Simulation summary

A Ti_Al center in zinc-blende AlAs (q = +1) was studied in PBEsol, where its isotropic on-site force constant of Ti equals 12.0 eV/Å².

Within LAK on r2SCAN geometries, an O vacancy (charge +1; the missing O was bonded to 1 In and 2 Ga; nearest metals In at 1.7 Å, Ga at 2.0 Å, Ga at 2.0 Å, Ga at 3.6 Å and Ga at 3.8 Å) in amorphous In-Ga-Zn oxide (In:Ga:Zn = 1:2:1) (remark: not checked against measurements; a learned potential made the glass; this form is never the stable one in HSE06) is found to have an rms width of the whole ESR spectrum from In, Ga and H hyperfine coupling of 620.4 mT, an rms EPR linewidth ΔB_rms (whole pattern, In, Ga and H hyperfine structure, top-contributing nucleus left out) of 7.6 mT and an unpaired-spin participation ratio relative to the cell size (about 170 atoms) of 0.028.

the H-transfer step from adsorbed CH3CH(CH3)CH2C(CH3)CH3 to the Ru(0001) surface, CH3CH(CH3)CH2C(CH3)CH3* → CH3CH(CH3)CHC(CH3)CH3* + H* was studied in RPBE//rev-vdW-DF2, where its reaction barrier measured from the adsorbed reactant equals 0.25 eV.

Within TASK, H-decorated O vacancy near the interface of amorphous HfO2 on amorphous SiO2 (in the amorphous HfO2, 0.3 Å away from interface 1) (remark: one site in one model; shallow levels aren't counted; the passivant doesn't stay bonded at the defect; includes a wider rearrangement of the stack; its depth differs with its charge) is found to have a q(E_F = E_VBM), a-HfO2 of 3 e and a defect charge state with the Fermi level at the conduction band edge of amorphous HfO2 of -1 e.

The reaction O-Zr(C5H5)(NMe2)2* + H2O + H2O → O-Zr(C5H5)(NMe2)(OH)* + HNMe2 + H2O (co-reactant's ligand exchange; following O-H* + ZrCp(NMe2)3 → O-Zr(C5H5)(NMe2)2* + HNMe2; the grafted Zr is bonded to one O of the surface) on hydroxylated α-cristobalite SiO2(101) with 4.9 single silanols per nm² (periodic surface cell, 1.63 nm²) was studied in HSE06-D3(BJ)//r2SCAN+rVV10 (remark: r2SCAN+rVV10 missed its lab check on barriers; a higher saddle may lie on the way), where its activation energy from the adsorbed state equals 0.85 eV, its E_TS relative to separated reactants equals -0.48 eV, its reverse reaction barrier relative to the adsorbed product state equals 0.87 eV and its overall kinetic barrier for reaction and desorption (largest cumulative climb between any state and a later one) equals 0.88 eV.

Within r2SCAN+rVV10, the etch step *HfF2 + *O + HF(g) + H2O(g) → *HfF2-F + *O-H + H2O(g) (HF splitting its H-F bond over HfF2 and O, with H2O as the proton's relay) on fluorinated monoclinic HfO2(001), with 7.6 bridging F per nm² (1.06 nm^2 surface supercell) (remark: not checked against measurements; the surface is metastable, as it has a lower form) is found to have a pre-reaction coadsorption energy of both molecules, negative when bound of -2.10 eV, a reaction energy from the separated reactants to the separated products of -1.67 eV, a reaction energy before product desorption, relative to the separated reactants of -2.35 eV and an E_des of the gaseous product of 0.67 eV.

gaseous Ir(MeCp)(C4H6) (C4H6: butadiene) was studied in PBE0-D3(BJ), where its molecular dipole equals 1.49 D, its E_HOMO equals -5.66 eV, its calculated ε_LUMO − ε_HOMO equals 5.49 eV, its ZPE equals 528.4 kJ/mol, its S⦵(298 K) equals 424 J/(mol K) and its ω of the strongest IR band (harmonic) equals 3116 cm-1.

Within r2SCAN+rVV10, adsorbed Ga2Cl6 on hydroxylated alpha-Al2O3(0001), 15.3 bridging OH/nm² (coverage 0.73 per nm², reacted: split into 2 × GaCl3 (on O), 2 Ga-Cl bonds opened) (remark: not checked against measurements; other products may be lower) is found to have an adsorption energy with surface reaction, referenced to the gas-phase molecule (exothermic negative) of -2.73 eV.

Within r2SCAN+rVV10//rev-vdW-DF2, MoCp2Cl adsorbed on Mo(110) (remark: the same calculation in rev-vdW-DF2 missed its lab check; some starts fell apart, so it may be short-lived) is found to have an E_form using solid Mo and CH4, HCl and H2 gases as references of 7.39 eV.

Al0.75Sc0.25N (wurtzite), Ga content 8.33% of cation sites ((0001) film, -3% biaxial strain, one Al32Sc12Ga4N48 SQS) was studied in HSE06 on r2SCAN+rVV10 geometries (remark: this method missed its lab check), where its calculated energy gap (counting any defect levels) equals 4.94 eV.

Within harmonic transition-state theory on rev-vdW-DF2, SiCl3I_ads → SiCl2I_ads + Cl_ads on silicon-terminated NiSi2(111) (remark: this method missed its lab check on barriers) is found to have a base-10 logarithm of the forward reaction rate constant in s⁻¹ at 200 °C of 3.9, a base-10 logarithm of the forward reaction rate constant in s⁻¹ at 300 °C of 5.6, a base-10 logarithm of the forward reaction rate constant in s⁻¹ at 400 °C of 6.8, a log10(k_rev/s⁻¹) at 300 °C, per site at unit coverages of -4.3 and a log10 γ at 300 °C, γ = reaction probability per gas-surface collision of -7.2.

Within r2SCAN-D4//ωB97X-D3(BJ), the gas-phase DEA reaction CuCl(NH3) + e⁻ → Cu(NH3)⁻ + Cl (remark: not checked against measurements) is found to have a thermodynamic energy threshold E_thr at 0 K of 4.69 eV.

Within RPBE//r2SCAN+rVV10, the reaction Ga* + 3 F* + 2 SiI4(g) → Ga vacancy + GaFI2(g) + 2 SiFI3(g) at a top Ga atom (originally bonded to 3 F and 2 O) on β-Ga2O3(010) slab with a fluorinated surface holding 11.6 F per nm² (1.37 nm^2 surface supercell) (remark: r2SCAN+rVV10 missed its lab check on which materials etch; the surface is metastable, as it has a lower form) is found to have an energy of the overall reaction per atom removed of 0.06 eV.

the gas-phase reaction BiMe2(NMe2) → BiMe2 + NMe2 was studied in ωB97M(2)//PBE0-D3(BJ) (remark: not checked against measurements), where its BDE_298 equals 189.0 kJ/mol.

Within HSE06 on r2SCAN geometries, an O atom (bonded to 1 In, 1 Ga and 1 Zn; 2.56 Å from the defect) at interstitial H (charge +1; as a hydroxyl; nearest metals Ga at 2.4 Å, Zn at 2.4 Å, Zn at 2.5 Å, Zn at 2.8 Å and Ga at 2.9 Å) in a-InGaZnO4 (remark: such values missed their lab check; a learned potential made the glass) is found to have a ¹⁷O quadrupolar coupling constant C_Q of -3.09 MHz.

Within RPBE//rev-vdW-DF2, the reaction H2* + Br* → HBr* + H* on Si-terminated tetragonal WSi2(112) is found to have an E_act vs. separately adsorbed reactants of 1.15 eV.

Within PBEsol, an adsorbed cobalt cluster of 5 atoms on clean distorted cubic TaN(100) (unreacted on the surface) (remark: the same calculation in r2SCAN+rVV10 missed its lab check; the program warned about an electronic state; a soft, vacancy-free slab, unlike the real crystal; the flat form isn't level) is found to have an energy of the heaped or upright form less the flat-lying form of -0.61 eV.

Within r²SCAN, S-substituted InAs (F-43m, 3.7% S occupancy on the As site, 6.6×10²⁰ cm⁻³) (regular array of uncharged dopant atoms, r2SCAN+rVV10-optimized cell of the undoped host, spin-orbit effects omitted) (remark: not checked against measurements) is found to have a Fermi velocity relative to that of the undoped band, corrected for supercell zone folding of 0.97, an unfolded spectral weight at the Fermi level of 89 %, a S band character at E_F of 2.5 % and a pre-doping band weight on the replaced atom at E_F of 1.4 %.

Within LDA, a parallel bilayer of PtS2 sliding from AbC AbC to AbC BcA stacking (stacking notation starts at the bottom, capitals mark anions) (remark: not checked against measurements; the LDA lacks long-range dispersion) is found to have an interlayer binding energy (in AbC AbC stacking) of 20.23 meV/Å².

Within PW6B95-D3(BJ)//ωB97X-D3(BJ), the product complex of the gas-phase ligand exchange Cu(acac)2 + Zn(C2H5)2 → Cu(C2H5)(acac) + Zn(C2H5)(acac) (doublet; acac: acetylacetonate) (remark: not checked against measurements) is found to have a ΔH_298 with respect to the isolated reactants of -60.4 kJ/mol.

Si-O bond breaking by H3PO4(aq) plus H3O⁺(aq) in SiO2 modeled as a Si(OH)3-OSi(OH)3 cluster (explicit solvation by 3 extra waters, 1 molar etchant in preassociated form, associative channel) was studied in LC-ωPBE-D3(BJ)/SMD//B3LYP-D4 (remark: this method missed its lab check), where its effective activation Gibbs energy at 25 °C (maximum rise above the lowest preceding minimum, reactants included) equals 59.4 kJ/mol and its log10 of the Eyring rate constant per bond (s⁻¹) at 25 °C and 1 M preassociated etchant equals 2.4.

Within r2SCAN+rVV10, the reaction B-C + NH3 → B-NH2 + H-C of one molecule with one B-C bond in a-SiBCN containing 8 at.% H (Si28B24N54C8H10 cell) (for a single B–C bond of 1.62 Å chosen as representative, the attacked B having 2 N and 1 C nearest neighbours and the leaving C having 3 B and 1 Si, at 104°, 113° and 133° to the bond) (remark: not checked against measurements; the glass is a bond-switching model; other bonds change too; this glass's gap and easiest reactions may be those of defects) is found to have an initial-state energy (molecule next to the bond) referenced to the free gas and the bare glass of -0.89 eV.

Within r²SCAN, Ta (Im-3m, no. 229) (under uniaxial strain perpendicular to (100), in-plane lattice parameters fixed) (remark: past the first instability in r2SCAN) is found to have an interatomic distance for the most elongated Ta–Ta neighbor pair under 57% tensile strain of 5.186 Å, an interatomic distance for the most elongated Ta–Ta neighbor pair under 60% tensile strain of 5.285 Å, an interatomic distance for the most elongated Ta–Ta neighbor pair under 63% tensile strain of 5.384 Å, an interatomic distance for the most elongated Ta–Ta neighbor pair under 66% tensile strain of 5.483 Å and an interatomic distance for the most elongated Ta–Ta neighbor pair under 69% tensile strain of 5.582 Å.

Within HSE06 on r2SCAN+rVV10 geometries, a freestanding Hf0.5Zr0.5O2 membrane with (010) faces and 6 cation layers, derived from the centrosymmetric Pbcn polymorph (orientation given in the axes of a 4.9 × 5.7 × 5.2 Å cell, Hf planes alternating with Zr planes, 2 H2O per surface, in-plane cell area 26 Å²) (remark: this method missed its lab check; it may have no barrier to the lower form; sensitive to the arrangement of H; only metastable; the k-mesh can miss a band edge) is found to have an ionization energy (IE) from the bulk VBM to the higher of the two faces' vacuum levels of 7.62 eV and a bulk-based ionization potential (IP) of the surface with lower E_vac of 7.04 eV.

The reaction O-H* + RuCp2 → O-Ru(C5H5)* + CpH (RuCp2 = bis(cyclopentadienyl)ruthenium) on β-Si3N4(0001) with mixed OH/NH termination (6.0 and 6.0 groups per nm², respectively) (simulation cell cross-section 1.50 nm²) was studied in r2SCAN+rVV10 (remark: the slab has a lower form), where its H–C separation at the saddle point for the bond that forms equals 1.12 Å, its Ru–O separation at the saddle point for the bond that forms equals 2.85 Å, its O–H separation at the saddle point for the bond that breaks equals 1.95 Å, its smallest of the 5 scissile ruthenium–carbon bond distances at the transition state equals 2.19 Å, its longest ruthenium–carbon distance in the transition state among the 5 such bonds broken in the reaction equals 2.42 Å and its TS imaginary frequency (lower bound) equals 140 cm-1.

The reaction Hf(OtBu)4 → Hf(OtBu)3* + OtBu* (Hf(OtBu)4 = tetrakis(tert-butoxo)hafnium) at a full inhibitor layer of butanethiol (bound by BuSH → C4H9* + S* + ½ H2; 2.7 per nm²) on bare W(110) (1.48 nm² cell, gas at 10 Pa) was studied in transition-state theory on r2SCAN+rVV10 (remark: not checked against measurements; the inhibitors move aside, over an unknown barrier; the product can fall back, so it assumes a further step that takes 1 s; with estimated vibrations), where its log10 of the net rate per site in s⁻¹ at 150 °C, ignoring competing reactions equals -36.8, its log10 of the net rate per site in s⁻¹ at 250 °C, ignoring competing reactions equals -34.0 and its log10 of the net rate per site in s⁻¹ at 350 °C, ignoring competing reactions equals -32.0.

An N atom (in C6H18N3Sn; bonded to 2 C and Sn, and to Ir of the surface; one of 2 alike) of reacted Sn(NMe2)4 (split into C6H18N3Sn (on Ir) and C2H6N (on Ir)) on pristine Ir(111) (θ = 0.98 nm⁻²) was studied in r2SCAN+rVV10 (remark: other products may be lower), where its d(N–C) equals 1.47 Å, its d(N–Sn) equals 2.18 Å, its adsorbate–surface N–Ir bond length equals 2.19 Å and its vertical offset Δz from the highest non-H atom of the pre-adsorption surface equals 2.3 Å.

Within r2SCAN+rVV10, initially clean Rh(100) after adsorption of 7.0 O atoms per nm² (1.15 nm^2 surface supercell) (remark: from a provisional projection; its electronic state is in doubt) is found to have an avg. ICOHP (Rh–Rh back bonds, intact), before modification, surface Rh binding 1 added O of -1.33 eV and an average back-bond ICOHP to Rh after surface modification (unbroken bonds, surface Rh with 1 added O) of -1.14 eV.

layered hexagonal (held flat) Al0.67Sc0.33N with Ga on 25% of the cation sites (stress-free, one quasi-random Al20Sc16Ga12N48 cell) was studied in r²SCAN (remark: not checked against measurements), where its relative energy with respect to the wurtzite phase equals 147.6 meV per formula unit.

Within rev-vdW-DF2, SiHF adsorbed on C54-TiSi2(111) with Si termination is found to have a net charge of the adsorbed species by Bader analysis of -0.16 e, an adsorption-induced work function change at a coverage of one adsorbate per 1.36 nm² of 0.17 eV and a maximum harmonic vibrational wavenumber of the adsorbate of 2105 cm-1.

CuH* + * → Cu* + H* on Cu(111), with * a surface site was studied in r2SCAN+rVV10//rev-vdW-DF2 (remark: this method puts whole depositions too far uphill), where its reaction energy at infinite separation of the adsorbed species equals -0.21 eV.

Within ωB97M-V/C-PCM//B3LYP-D4, H3PO4-induced splitting of Si(OSiH3)2(OH)-OH (SiO2 model cluster) at its Si–O bond under aqueous conditions (extra explicit waters: 3, etchant: 1 M, mechanism: associative) (remark: this method missed its lab check; in ωB97M-V/SMD it lies below a neighboring minimum, so is no barrier from that side) is found to have a ΔG of TS2 vs. separated reactants (H transfer, 25 °C) of 56.2 kJ/mol.